First-principles data

TiSi2 (titanium disilicide) (No. 63), vacancy-mediated Pd diffusion, replacing titanium, paired with a titanium vacancy, with a < c < b | PBEsol on r2SCAN geometries (remark: not checked against measurements) | solute-vacancy binding energy (positive if they attract) 0.26 eV